Computed values

We ran DFT (r2SCAN) on KBa2Pt8 (space group Cm) (no spin) and found that its ΔH_f is -0.6 eV per atom.
We ran r2SCAN+rVV10 on Ba10V6O25 (space group P-6) and found that its ΔH_f is -3.2 eV per atom.
We ran DFT (r2SCAN) on Cu9Nb8O24 (space group C2/m) and found that its ΔH_f is -2.1 eV per atom.
We ran DFT (r2SCAN) on Y2O2S (space group P63/mmc) and found that its ΔH_f is -3.5 eV per atom.
We ran DFT (r2SCAN) on Nb7IrBa8K8S32 (space group Pm, #6) and found that its ΔH_f is -1.6 eV per atom.
When AlAuTi (space group P6_3/mmc, #194) is calculated with DFT (r2SCAN), the ΔH_f is -0.6 eV per atom.
We ran hybrid DFT (HSE06) on cubic W2HfO8 and found that its ΔH_f is -2.5 eV per atom.
When Sn4AlCu3Ir2Hf5 (space group Cmc2_1, #36) is calculated with DFT (r2SCAN), the ΔH_f is -0.5 eV per atom.
When KMg6AlGe3O14HF (space group P-1, #2) is calculated with DFT (r2SCAN), the ΔH_f is -2.6 eV per atom.
We ran optB86b-vdW on LaGeBi2 (space group Pmma, #51) and found that its ΔH_f is -0.5 eV per atom.
When Ba7O9 (space group P-1, #2) is calculated with DFT (r2SCAN), the ΔH_f is -2.5 eV per atom.
We ran DFT (r2SCAN) on Sr2GaRuO6 (space group I4/m) and found that its ΔH_f is -2.3 eV per atom.